Li2CN2 (I4/mmm) by AM05 -> enthalpy of formation -0.67 eV/atom
TaRu2Sb (P4/mmm) by DFT (PBEsol) -> cell volume per atom 15.9 Å³/atom
In2AlGaN3As (Cm) by r2SCAN meta-GGA (remark: doubtful: the cell and its end members may not have kept one structure) -> energy of mixing ΔE_mix (reference states: In2Ga2N3As and In2Al2N3As, both in space group Cm) 1.347 meV atom⁻¹
KRbI2BrCl (P1) by PET-MAD-S 1.6 (machine-learned potential) -> θD from the mean sound velocity 111.3 K
cubic cadmium selenide (F-43m), +1.2% biaxial strain in the (110) plane by r2SCAN meta-GGA -> density 5.431 g/cm³, average nearest-neighbor distance 2.666 Å, shortest Se–X distance (X in the first shell) 2.666 Å, distance from Se to its farthest first-shell neighbor 2.673 Å, strain perpendicular to the (110) plane -1.189 %; vs expt.: unstrained CdSe (sphalerite, F-43m): density 5.674 g/cm³
CdCuOS (P4/nmm), +1.5% biaxial strain in the (100) plane by HSE03 -> cell volume per atom 18.3 Å³/atom
LiFeO6Cl (P312) by TM -> enthalpy of formation -0.52 eV/atom
monoclinic WO3 (P21/c), -3% uniaxial strain along [100], other dimensions held by r2SCAN+rVV10 -> calculated band-gap energy 2.69 eV; vs expt.: unstrained WO3 (P21/c): band gap 2.75 eV
Pb5SnS5Se (P3m1) by DFT (PBEsol) -> elastic stiffness coefficient c44 50.06 GPa, VRH Poisson's ratio 0.264, longitudinal wave speed cL in a polycrystal 3.671 km s⁻¹, polycrystalline shear wave velocity 2.078 km s⁻¹, θD from the mean sound velocity 232.9 K
312 MAX phase Ti3C2Ge, +0.8% biaxial strain in the (0001) plane by SevenNet-l3i5 (machine-learned potential) -> strain energy 1.757 meV atom⁻¹, mean biaxial stress (tension positive) 2.781 GPa
CoRh3Se8 (R-3m) by rVV10 -> N(E) within ~0.4 eV of EF 0.795 states/eV per atom, elastic stiffness coefficient c11 90.55 GPa, elastic stiffness coefficient c12 56.44 GPa, elastic stiffness coefficient c13 27.71 GPa, elastic stiffness coefficient c33 68.59 GPa, elastic stiffness coefficient c44 -2.22 GPa
BaSr2FeO5 (Immm) by r2SCAN meta-GGA -> magnetic moment 0.44 μ_B/atom
Sn3Si4C3 (R3m), +2% biaxial strain in the (0001) plane by DFT-LDA (remark: doubtful) -> N(E) within ~0.2 eV of EF 0.184 states/eV per atom
Sc5Co4Ni (P4/mmm) by r2SCAN+rVV10 -> cell volume per atom 15.3 Å³/atom
In4SnO8 (C2/m) by DFT (PBEsol) -> electron effective mass m* 0.21 m_0
Zn3CdO2S2 (C2), +1% biaxial strain in the (001) plane by PET-OMAD-S+D3(BJ) (machine-learned potential) -> strain energy 0.999 meV atom⁻¹, mean biaxial stress (tension positive) 1.026 GPa